DFT results

α-quartz silica (space group P3221), Cu–Sn defect pair (Cu_i–Sn_Si), charge 0, spin 1/2, about C1 symmetry, nucleus: O with 1 Si at 1.59 Å and 1 Sn at 1.97 Å, 1.97 Å from the atom with the most spin
functional: r2SCAN on HSE06 geometries
remark: this charge is never the stable one; in a test radical the isotropic part was over 25% off the all-electron value
isotropic hyperfine interaction with the oxygen-17 nucleus: -115 MHz
uniaxial hyperfine constant b of the oxygen-17 nucleus (A∥ = a + 2b): -23.3 MHz

O vacancy near the amorphous HfO2/amorphous In2O3 interface, 4.1 Å into the amorphous HfO2 from interface 1, at a site bonded to 4 Hf
functional: HSE06
remark: one site in one model; one charge is only metastable; the defect moves or rebonds away from this site; a lower structure may be missing; this method missed its lab check
+2/0 CTL referenced to the VBM of amorphous In2O3: 4.20 eV
(+2/0) charge transition level below the CBM of amorphous In2O3: -2.17 eV
+2/0 CTL referenced to the VBM of amorphous HfO2: 4.47 eV
(+2/0) charge transition level below the CBM of amorphous HfO2: 1.08 eV

amorphous InGaZnO4, reaction Ga-O + NH3 → Ga-NH2 + H-O of one molecule with one Ga-O bond, at one 1.84 Å bond picked as typical, with the attacked Ga bonded to 4 O, and the leaving O to 2 Ga and 1 Zn at angles of 118° and 122° to the bond
functional: r2SCAN+rVV10
remark: this method missed its lab check on reaction energies; a learned potential made the glass; other bonds change too; the search is unsure in glasses with a metal; the attacked bond doesn't fully break
energy of the product minus that of the free molecule plus the empty glass: 2.00 eV

bare AlN(10-10), surface N atom (bonded to 4 Al, and to W of the adsorbate; 0.8 Å below the adsorbate-free surface's top heavy atom) beside reacted W(NtBu)2(NMe2)2 (split into C10H24N3W (on Al and N) and C2H6N (on Al)), coverage 0.59 per nm²
functional: HSE06 ΔSCF on r2SCAN+rVV10 geometries
remark: its lab check passed, but had no case like this; other products may be lower
N 1s BE (vs. E_vac of the adsorbate-free surface, one-point calibration to experiment): 401.50 eV
ΔBE(N 1s) vs. the substrate peak: 0.37 eV

TiN(111), with a full layer of NH in the places of the next N, I atom (no bond to the surface; accepting 3 H bonds from N; one of 2 alike) of reacted SiH2I2 (split into SiH2 (on N) and 2 × I (with no bond to the surface)), coverage 1.08 per nm²
functional: r2SCAN ΔSCF on r2SCAN+rVV10 geometries
remark: not checked against measurements; an idealized termination; other products may be lower; a charge-transfer final state, so the main line may lie higher
I 3d5/2 binding energy shift relative to I bonded to Si in gas-phase SiH2I2 (work function of the adsorbate-free surface added): -6.47 eV
electronic relaxation part of the work-function-corrected iodine 3d5/2 XPS shift vs. I attached to Si in SiH2I2 vapour (Φ of the adsorbate-free surface added): -2.18 eV

the reaction HfH(cyclo[CCHCHCHCH])(NH)* → Hf(cyclo[CCHCHCHCH])(NH)* + H* on Hf/N-terminated HfN(100)
functional: RPBE//rev-vdW-DF2
remark: this method puts whole depositions too far uphill
reaction energy at infinite separation of the adsorbed species: 0.79 eV

the reaction Si2H6* → 2 SiH3* on Si-terminated IrSi(011) (axes b < a < c) precovered with 4.4 PF3 per nm², 1.57 nm² cell
functional: harmonic transition-state theory on rev-vdW-DF2
remark: this method missed its lab check on clean surfaces' barriers; only an estimate, as no saddle converged; further bonds break past the saddle
log10(k1/s⁻¹), forward step, T = 200 °C: -3.5
log10(k1/s⁻¹), forward step, T = 300 °C: -1.1
log10(k1/s⁻¹), forward step, T = 400 °C: 0.6
log10(sr) at 300 °C, with sr the reactive sticking coefficient without blocking by the layer: -13.8

hydroxylated (0001) surface of α-Al2O3 with OH coverages of 5.1 nm⁻² (terminal) and 5.1 nm⁻² (bridging), C atom (bonded to 3 H and O) of intact adsorbed MeOH, coverage 0.73 per nm²
functional: HSE06 ΔSCF on r2SCAN+rVV10 geometries
remark: a bond of the surface opens
C 1s BE (vs. E_vac of the adsorbate-free surface, one-point calibration to experiment): 293.12 eV